Simulation summary

Formula	Space group	Case	Method	Remark	Result
Mg4NiO5	I4/mmm	-	r2SCAN+U	-	shear modulus 129 GPa; Young's modulus 310 GPa
RbTlCu2O2	P-4m2	-	r2SCAN+U	-	density 6.08 g/cm³; energy above competing phases 18 meV/atom
PbSc2Se4	R-3m	-	vdW-DF3-opt2	-	formation energy -1.33 eV per atom
PbSn5O12	Cmmm	wavelength: 380, thickness: 2000, diameter: 50, bias: 3, gap: HSE06, bands: semilocal	a photodiode's simulation (drift-diffusion, with HSE06's gap and AMSET on r2SCAN's bands)	-	photodiode bandwidth 9.86 GHz; quantum efficiency at 380 nm 100 %; bandwidth-efficiency product 9.85 GHz; saturation current density 675.0 A/cm²
BaWO3F2	Pmmn	-	HSE06	without LO-TO splitting	highest zone-center phonon frequency 993 cm⁻¹
Na3CaFe2(PO4)3	Cmcm	-	HSE06, on the structure from r2SCAN+U, of the electrons alone, at long wavelengths	-	birefringence 0.027; refractive index 1.655
ZrTeSe2	P21/m	carriers: both	HSE06 with spin-orbit coupling where it matters	-	mean electron effective mass 0.23 electron masses
CuI	C2/m	-	r2SCAN+rVV10	-	shear modulus 9 GPa; Young's modulus 23 GPa